Computed values

| crystal | space group | case | theory | remark | result |
|---|---|---|---|---|---|
| Ru2Al3 | #139 | Au dopant on a Ru site, chemical-potential range limited by precipitation of the pure elements or by vacancies forming spontaneously, without other compounds as competing phases | DFT-r2SCAN | not checked against measurements | solution energy (Ru-rich, Au from bulk Au) 0.72 eV; solution energy (Al-rich, Au from bulk Au) -1.19 eV |
| ZrN | Fm-3m | Ga on Zr's site | optB86b-vdW on r2SCAN geometries | not checked against measurements | solution energy (against bulk Ga and bulk Zr) 4.61 eV |
| trimolybdenum silicide | #223 | Pt dopant on a Si site, chemical-potential range limited by precipitation of the pure elements or by vacancies forming spontaneously, without other compounds as competing phases | RPBE on r2SCAN geometries | not checked against measurements | solution energy (Mo-rich, Pt from bulk Pt) -0.44 eV; solution energy (Si-rich, Pt from bulk Pt) 0.78 eV |
| H-free amorphous silicon oxycarbide (9% C) with one extra Y atom | - | total cell charge 0, mean over cells of the lowest-energy site | PBEsol on r2SCAN geometries | not checked against measurements; the glass is a bond-switching model | solution energy (against bulk Y) -0.30 eV; solution energy (against a free Y atom) -4.91 eV |
| dipalladium silicide | #189 | interstitial Cu | DFT-r2SCAN | not checked against measurements | solution energy (against bulk Cu) 0.30 eV |
| molybdenum monophosphide | #187 | V_Mo–F complex, F coordination: 2 Mo + 4 P, incl. E_f(V_Mo) vs. elemental Mo, F source: HF, H2 released | DFT-r2SCAN | not checked against measurements | solution energy (without zero-point energy) 3.74 eV; solution energy (with zero-point energy) 3.69 eV |
| one Sc interstitial in carbon-doped oxide (SiCOH) with a methyl-to-Si ratio of 1/3 | - | +2 charge state, Fermi level at the middle of the gap, averaged over supercells using the most stable site in each | DFT-r2SCAN | not checked against measurements; the glass is a bond-switching model | solution energy (against bulk Sc) 0.73 eV; solution energy (against a free Sc atom) -3.28 eV |
| Ti2AlC | P63/mmc | Hf on Ti's site | optB86b-vdW on r2SCAN geometries | not checked against measurements | solution energy (against bulk Hf and bulk Ti) 0.27 eV |